Computed values

- L10 NiFe (P4/mmm), Li substituting for Fe, 1 in 16: DFT-PBEsol density of states within about 0.4 eV of the Fermi energy 0.839 states/eV per atom, spin polarization near the Fermi level -25.64 %, net spin magnetisation per cell 48.15 Bohr magnetons, max. atomic spin moment m$_{s}$ 2.669 Bohr magnetons
- Al$_{2}$AuZr$_{2}$ (P4/mbm, #127), Pd$_{\mathrm{Au}}$, sublattice concentration 1/8: N12 density of states within about 0.4 eV of the Fermi energy 0.450 states/eV per atom
- Ni$_{4}$Pt$_{3}$Co (P4/mmm, #123), Mn$_{\mathrm{Pt}}$ (site 2 of 2), 16.7% Mn doping: DFT-r2SCAN density of states within about 0.4 eV of the Fermi energy 0.936 states/eV per atom, spin polarization near the Fermi level -59.62 %, net spin magnetisation per cell 15.81 Bohr magnetons, max. atomic spin moment m$_{s}$ 3.915 Bohr magnetons
- Ga$_{2}$CuAg$_{2}$ (I4mm, #107): r²SCAN+SOC density of states within about 0.4 eV of the Fermi energy 0.303 states/eV per atom
- Zr$_{5}$Ge$_{3}$ (P6$_{3}$/mcm, #193), Cr$_{\mathrm{Ge}}$, 16.7% Cr doping: LAK density of states within about 0.4 eV of the Fermi energy 0.653 states/eV per atom
- Pt$_{2}$Si (P31m, #157), Ni$_{\mathrm{Pt}}$ (11-fold site), sublattice concentration 1/18: DFT-PBEsol density of states within about 0.4 eV of the Fermi energy 0.214 states/eV per atom
- InNb$_{5}$ (P4/mmm, #123), V$_{\mathrm{In}}^{0}$, calculated in a cell of 24 atoms: HSE12 density of states within about 0.4 eV of the Fermi energy 0.671 states/eV per atom
- Mn$_{8}$Ta$_{3}$Hf (P3m1, #156): vdW-DF2 density of states within about 0.4 eV of the Fermi energy 1.400 states/eV per atom, spin polarization near the Fermi level 15.89 %, max. atomic spin moment m$_{s}$ 1.010 Bohr magnetons
- Zn$_{6}$CuV (P4/mmm, #123), neutral vanadium on the zinc site (next to 2 Cu, 2 V and 8 Zn), calculated in a cell of 32 atoms: HSE12s density of states within about 0.4 eV of the Fermi energy 0.282 states/eV per atom
- Sc$_{4}$Mg$_{5}$Ca (P4/mmm, #123): DFT-PBEsol density of states within about 0.4 eV of the Fermi energy 1.065 states/eV per atom
- MgZr2Pd9 (P4/mmm), neutral Mg-on-Pd antisite (site 2 of 4), 24-atom cell: HISS density of states within about 0.4 eV of the Fermi energy 0.149 states/eV per atom
- RhPt2Zn (Cmmm), Fe substituting for Rh, 1 in 8: DFT-r2SCAN density of states within about 0.4 eV of the Fermi energy 0.659 states/eV per atom, spin polarization near the Fermi level -1.22 %, net spin magnetisation per cell 1.737 Bohr magnetons, max. atomic spin moment m$_{s}$ 3.386 Bohr magnetons
- Ga$_{2}$InBa$_{5}$ (I4/mcm, #140), O$_{\mathrm{i}}^{0}$, calculated in a cell of 32 atoms: DFT-HSE06 density of states within about 0.4 eV of the Fermi energy 0.754 states/eV per atom
- Al$_{2}$ScSi (I-4m2, #119): DFT-HSE06 density of states within about 0.4 eV of the Fermi energy 0.291 states/eV per atom
- Sr3IrN3 (P63/m): SG4 density of states within about 0.4 eV of the Fermi energy 0.635 states/eV per atom
- GaScCa (P4/nmm, #129), V$_{\mathrm{Ca}}^{0}$, calculated in a cell of 24 atoms: DFT-PBEsol density of states within about 0.4 eV of the Fermi energy 0.873 states/eV per atom
- Cu3AsS4 (P-43m), Na substituting for As, 1 in 4: DFT-PBEsol density of states within about 0.4 eV of the Fermi energy 0.488 states/eV per atom
- In$_{2}$AuNiPd (P3m1, #156): DFT-PBEsol density of states within about 0.4 eV of the Fermi energy 0.470 states/eV per atom
- NiMoTiHf (F-43m, #216), Ni$_{\mathrm{Ti}}^{0}$, calculated in a cell of 32 atoms: DFT-r2SCAN density of states within about 0.4 eV of the Fermi energy 0.702 states/eV per atom
- Sc2Te (I4/mmm), neutral H interstitial, 30-atom cell: r²SCAN+D3(BJ)-ATM+SOC density of states within about 0.4 eV of the Fermi energy 0.807 states/eV per atom
- anti-CdI2-type Ti2O (P-3m1), Bi substituting for Ti, 1 in 18: DFT-r2SCAN density of states within about 0.4 eV of the Fermi energy 0.484 states/eV per atom
- Sn$_{6}$AuCo (R-3, #148), Pd$_{\mathrm{Au}}$, sublattice concentration 1/4: DFT-r2SCAN density of states within about 0.4 eV of the Fermi energy 0.513 states/eV per atom
- GaMnGe (P4/nmm, #129): DFT (LDA) density of states within about 0.4 eV of the Fermi energy 0.705 states/eV per atom, spin polarization near the Fermi level -21.55 %, max. atomic spin moment m$_{s}$ 2.124 Bohr magnetons; vs measured: ordered moment = 1.66 μB (Cu2Sb type, for Mn, M(I) site)
- CuSr$_{2}$O$_{3}$ (Immm, #71), Bi$_{\mathrm{Cu}}$, sublattice concentration 1/5: DFT-PBEsol (remark: doubtful: the average over energy may be far from the value at the Fermi level itself, and can even change the other way) density of states within about 0.4 eV of the Fermi energy 0.154 states/eV per atom